Q: What does hybrid DFT (HSE06) give for LiZn2ReN4 in Pmn2_1?
A: The calculated band gap is 3.0 eV.

Task: estimate the hybrid DFT (HSE06) result for stannite-type Cu2CdSnSe4.
Answer: calculated band gap 0.6 eV
Experimentally, Cu2CdSnSe4 (I-42m) has a band gap of 0.96 eV (tetragonal).

Task: estimate the DFT (r2SCAN) result for Sc2Ti4Ge3N3 in C2/c.
Answer: calculated band gap 0.0 eV

Q: What does DFT (r2SCAN) give for LaAu2ZnGa in I-4m2?
A: The calculated band gap is 0.0 eV.

Task: estimate the DFT (r2SCAN) result for CaRhAu in Imma.
Answer: calculated band gap 0.0 eV

Q: What does hybrid DFT (HSE06) give for Ce4C2Br5 in Immm?
A: The calculated band gap is 0.0 eV.

Q: What does DFT (r2SCAN) give for V2Se3 in P1?
A: The calculated band gap is 0.3 eV.

Q: What does hybrid DFT (HSE06) give for UNiPN in P4/nmm?
A: The calculated band gap is 0.0 eV.